Computed values

PbBrF (space group P4/nmm) was studied in HSE06 with spin-orbit coupling, where its valence-band-edge valley splitting calculated with HSE06 equals 0.000 meV. Within HSE06 with spin-orbit coupling, AuGaP4 (space group #20) is found to have a valence-band-edge valley splitting calculated with HSE06 of 0.000 meV and a difference between the minimum direct gap and the fundamental gap (HSE06+SOC) of 0.38 eV.